At the r2SCAN+rVV10 level, a surface Hf atom (bonded to 6 O, and to O of the adsorbate; 1.6 Å below the adsorbate-free surface's top heavy atom) beside the adsorbed product of the step O-H* + Ir(acac)3 → O-Ir(acac)2* + Hacac on hydroxylated monoclinic HfO2(-111), with 2.3 terminal OH and 2.3 bridging OH per nm² (coverage 0.76 per nm²) (remark: the product may have lower forms) shows a shortest bond length Hf-O of 2.05 Å, a longest bond length Hf-O of 2.28 Å and a bond length Hf-O (to the adsorbate) of 2.35 Å.